At the DFT-HSE06 level, C18F16 (space group P-1) shows a calculated smallest valence-to-conduction band separation at the same k-point of 3.53 eV and a calculated fundamental gap including spin–orbit effects of 3.53 eV.